## substitutional N at the O site in amorphous InGaZnO₄ quenched at 3 K/ps, O site, original bond lengths 1.84 Å (Ga), 2.06 Å (In), 2.12 Å (In), Fermi energy at the CBM, relative to ½N₂ and ½O₂
HISS results
remark: a learned potential made the glass; not checked against measurements, and a related check on crystals missed; one site in one model
formation energy at charge +1: 6.50 eV
formation energy at charge -1: 3.39 eV

## atomic H adsorbed on Ru(0001) precovered with 1.3 dmbd per nm², 1.59 nm² cell, dmbd: 2,3-dimethylbutadiene
RPBE//rev-vdW-DF2 results
remark: the same calculation in rev-vdW-DF2 missed its lab check on clean surfaces
ΔE_f (vs. H₂(g)): -0.48 eV

## PO(ads) on Mo(321)
r2SCAN+rVV10//rev-vdW-DF2 results
remark: the same calculation in rev-vdW-DF2 missed its lab check
ΔE_f (vs. H₂O(g), PH₃(g), H₂(g)): -3.22 eV

## ring-C6 adsorbed on Rh(111), ring-C6: a ring of bare carbon atoms
optB88-vdW//rev-vdW-DF2 results
remark: the same calculation in rev-vdW-DF2 missed its lab check
formation energy with CH₄(g) and H₂(g) as reference states: 10.61 eV